Computed values

According to PBE+D3(BJ), Al4Se3Te3 (P2/m) has a unit-cell edge length a of 6.611 Å, a cell parameter along the b axis of 3.821 Å, a c of 9.595 Å, a ρ_calc of 5.086 g/cm³, a nearest-neighbor distance averaged over all atoms of 2.587 Å and an interaxial angle β in the conventional cell of 101.4 °. According to HSE06@PBE, GaAl2As3 (P3m1) has a calculated electronic band gap of 1.89 eV. At the PBEsol level, MgZnO2 (R-3m) (+0.8% biaxial strain in the (0001) plane) shows a min. optical phonon freq. at Γ (imag. as negative) of 161.5 cm⁻¹. At the PBE level, rhombohedral ordered ScTa0.5Nb0.5Se3 (R3, #146) shows a unit-cell edge length a of 6.321 Å, a c of 19.58 Å, a ρ_calc of 6.158 g/cm³, a nearest-neighbor distance averaged over all atoms of 2.655 Å, a shortest Sc–neighbor distance in the first coordination shell of 2.665 Å and a distance from Sc to its farthest first-shell neighbor of 2.700 Å. According to PBE, cubic perovskite AlO3Y has a calculated direct gap Eg,dir of 3.445 eV. According to MACE-MPA-0 (machine-learned potential), monoclinic C4MoTa2V (C2/m, #12) has a ΔEf of -0.41 eV atom⁻¹. At the PBEsol level, Zn5S2Te3 (R3m) (-1.5% uniaxial strain along [1-100]) shows a unit-cell edge length a of 4.058 Å, a c of 50.32 Å, a ρ_calc of 5.317 g/cm³, a nearest-neighbor distance averaged over all atoms of 2.434 Å, a shortest Zn–neighbor distance in the first coordination shell of 2.310 Å and a distance from Zn to its farthest first-shell neighbor of 2.625 Å. According to PBE+U, Ni7SnO12 (R-3) has a net magnetization of 0.40 μB per atom. According to MACE-MPA-0+D3(BJ) (machine-learned potential), Ba2SrTi3O9 (Cmmm) (-2.25% uniaxial strain along [001], other dimensions held) has an elastic strain energy of 6.686 meV atom⁻¹ and an applied uniaxial stress (σ > 0 for tension) of -7.886 GPa. According to PBE, Li2TaNbO6 (R-3) (at 6 GPa) (remark: doubtful) has a reciprocal of the direction-averaged inverse hole effective mass of 1.652 m0. According to B3LYP, LaPbAlTiO6 (F-43m) has a calculated electronic band gap of 4.19 eV. According to PET-OMAD-S (machine-learned potential), trigonal ordered Sn0.5Ge0.25Si0.25 (P3m1, #156) ((0001) in-plane biaxial strain of +1.5%, no out-of-plane cell relaxation) has a min. optical phonon freq. at Γ (imag. as negative) of 42.32 cm⁻¹.